Simulation summary

Within r²SCAN+rVV10 on rescaled r²SCAN geometries, fluorine diffusing interstitially in osmium in No. 194 (remark: not checked against measurements; reaching this path from the most stable site may cost more) is found to have a migration barrier for diffusion along [001] (without zero-point energy) of 1.14 eV and a migration barrier for diffusion along [001] (with zero-point energy from r2SCAN) of 1.08 eV.
Bromine diffusing interstitially in tantalum nitride in No. 187 (in its equilibrium configuration Br kicks out a host N atom and occupies its site) was studied in RPBE on rescaled r²SCAN geometries (remark: not checked against measurements; the small cell strains the interstitial, raising its energy; the small cell strains the saddle, raising its energy; a lower path may have been missed; reaching this path from the most stable site may cost more), where its migration barrier for diffusion along [001] (without zero-point energy) equals 4.85 eV and its migration barrier for diffusion along [001] (with zero-point energy from r2SCAN) equals 4.83 eV.
Within DFT-r2SCAN, sulfur diffusing interstitially in iridium oxide in No. 136 (in its equilibrium configuration S kicks out a host O atom and occupies its site) (remark: not checked against measurements) is found to have a migration barrier for diffusion along [001] (without zero-point energy) of 1.43 eV and a migration barrier for diffusion along [001] (with zero-point energy) of 1.37 eV.